Computed values

[HSE06 (relaxed in HSE06)] an O vacancy in amorphous In-Ga-Mg oxide (In:Ga:Mg = 1:1:1), mean over sites (remark: a learned potential made the glass; probably too shallow; leaves out levels buried in the valence band, so may be too shallow): filled Kohn-Sham defect level relative to the conduction band minimum (charge 0) = -1.74 eV
[harmonic transition-state theory on RPBE//rev-vdW-DF2] CH3CCH2(a) → CH2CCH2(a) + H(a) on HfN(100)-Hf/N: log10 of the forward rate constant in s⁻¹ (200 °C) = 2.8, log10 of the forward rate constant in s⁻¹ (300 °C) = 4.4, log10 of the forward rate constant in s⁻¹ (400 °C) = 5.5, log10 of the backward rate constant in s⁻¹ (300 °C, per site at unit coverages) = 2.8
[r²SCAN] a-In-Zn-O (cation ratio In:Zn = 1:5), O atom (bonded to 4 Zn; 2.87 Å from the defect) at an O vacancy (charge 0; the missing O was bonded to 4 Zn; nearest metals Zn at 1.6 Å, Zn at 1.8 Å, Zn at 1.8 Å, Zn at 2.2 Å and Zn at 2.7 Å) (remark: such values missed their lab check; a learned potential made the glass; it may ionize in a larger cell): quadrupole coupling C_Q of ¹⁷O = -2.43 MHz, field-gradient asymmetry η = 0.68
[LAK on r2SCAN geometries] a-In-Zn-O (cation ratio In:Zn = 2:1), In atom (bonded to 5 O at 2.08 to 2.23 Å), quenched sample no. 8, free of defects (remark: such values missed their lab check, which had only other elements; a learned potential made the glass): quadrupole coupling C_Q of ¹¹⁵In = -151 MHz
[r2SCAN+rVV10//rev-vdW-DF2] dissociation step Al(CH3)2Cl(ad) → Al(CH3)Cl(ad) + CH3(ad) on Al/Ir-terminated IrAl(110) precovered with 15.6 × 10¹⁴ Ir atoms/cm², surface cell area 1.02 nm² (remark: the same calculation in rev-vdW-DF2 missed its lab check on clean surfaces' barriers; further bonds break past the saddle): energy of the transition state relative to the gas-phase reactant = -2.46 eV
[PBEsol + non-self-consistent spin-orbit coupling on rescaled r2SCAN geometries] HfSi2 (Cmcm), free-standing 1.09 nm thick (001) film, 6 atomic layers, 300 K, current along [1-10] (remark: not checked against measurements): ballistic conductance per width (Fermi level shifted by -0.2 eV) = 5.01 G₀/nm, ballistic conductance per width (Fermi level shifted by -0.1 eV) = 4.43 G₀/nm, ballistic conductance per width (Fermi level shifted by +0.1 eV) = 3.96 G₀/nm, ballistic conductance per width (Fermi level shifted by +0.2 eV) = 3.40 G₀/nm
[harmonic transition-state theory on r2SCAN+rVV10//rev-vdW-DF2] H atom transfer from adsorbed PH3 to the Al-terminated Ni2Al3(10-11) surface, leaving PH2* (remark: the same calculation in rev-vdW-DF2 missed its lab check on barriers): log10 of the forward rate constant in s⁻¹ (200 °C) = 8.9, log10 of the forward rate constant in s⁻¹ (300 °C) = 9.4, log10 of the forward rate constant in s⁻¹ (400 °C) = 9.9, log10 of the backward rate constant in s⁻¹ (300 °C, per site at unit coverages) = -1.2, log10 of the reaction probability per collision from the gas (300 °C) = -0.1
[LAK on r2SCAN geometries] a-In-Ga-O (cation ratio In:Ga = 1:1), O atom (bonded to 2 In and 1 Ga; 2.97 Å from the defect) at an O vacancy with one H 2.4 Å away (charge -1; as H on metal; the missing O was bonded to 1 In and 2 Ga; the metals nearest to the vacant site are Ga at 1.3 Å, In at 1.9 Å, Ga at 2.2 Å, Ga at 3.6 Å and In at 3.6 Å) (remark: such values missed their lab check; a learned potential made the glass; metals trap two of the electrons, and in HSE06 such forms are almost never as stable as charge +1): quadrupole coupling C_Q of ¹⁷O = 5.20 MHz
[GGA-PBEsol] La-for-Ti substitution in the TiN(001)/a-HfO2/TiN(001) stack, 0.7 Å from the outermost atomic plane of the electrode at interface 1, coordinated by 5 N and 1 O, 8.6×10¹³ cm⁻² (remark: one site in one model; not checked against measurements): formation energy at the electrode's Fermi level (against double hcp La and hcp Ti) = 1.63 eV
[PBE0-D3(BJ)/SMD//B3LYP-D4] Ge–Ge bond-breaking reaction of N(CH3)4⁺/OH⁻ with Ge(GeH3)2(OH)-GeH3, a cluster model for germanium, in water, with 3 extra waters treated explicitly, 1 mol L⁻¹ preassembled etchant, direct pathway involving no adduct (remark: this method missed its lab check; ωB97M-V's barriers for Ge and SiGe are far above those from measured etch rates): Gibbs energy barrier at 25 °C (largest rise from the reactants or any minimum reached first) = 76.3 kJ/mol, log10 of the Eyring rate per bond in s⁻¹ (25 °C, 1 mol/L of preassociated etchant) = -0.6
[r²SCAN] IrSi (Pnma), MnP-type cell with c > a > b, [010] shear loading on (001), otherwise stress-free: shear modulus (at small strain) = 133 GPa
[r²SCAN] InAlP2 (P-4m2) with Si on 3.12% of the In sites (3.4×10²⁰ cm⁻³), ordered alloy, periodic array of neutral dopants, at the undoped r2SCAN lattice, no spin-orbit coupling (remark: the same calculation in HSE06 missed its lab check; the sampled k-points may miss some valleys): Fermi level above the valence band edge = 2.023 eV, optical effective mass of the electrons = 0.444 m_e, unscreened plasma energy = 1.03 eV
[B2GP-PLYP-D3(BJ)//ωB97X-D3(BJ)] gas-phase dissociative electron attachment e⁻ + NbCl5(PMe3) → NbCl5⁻ + PMe3 (remark: not checked against measurements): thermochemical threshold energy at 0 K = -1.58 eV
[r2SCAN+rVV10] clean InAs(001) with the β2(2×4) reconstruction, reaction GaCl3(g) → GaCl2* + Cl* (dissociative adsorption) at the two atoms of one dimer (bare As and bare As), first-layer dimer, supercell area 2.96 nm²: zero-point correction to the activation barrier (from the adsorbed state) = -0.02 eV, zero-point correction to the transition-state energy (relative to the separated reactants) = 0.00 eV, zero-point correction to the adsorption energy before reaction = 0.02 eV, zero-point correction to the reaction energy (from the separated reactants to the product) = 0.00 eV
[RPBE] intergranular diffusion of Ir along the Σ5 (210)[001] symmetrical tilt boundary in fcc Rh (remark: the same calculation in r2SCAN missed its lab check): energy of the substitutional Ir above the most stable state of Ir there = 0.00 eV, energy of the pair of substitutional Ir and a vacancy on Rh sites above the most stable state of Ir there = 1.05 eV, energy of the Ir interstitial or interstitialcy above the most stable state of Ir there = 1.08 eV
[HSE] AlN, complex formed by substitutional Ga on the Al site and substitutional Zn on the Al site (GaAl–ZnAl), charge +1, spin 1, about Cs symmetry, nucleus: N with 3 Al at 1.91 Å and 1 Zn at 2.15 Å, with the most spin: net p spin on the atom (in its PAW sphere) = 0.385 electrons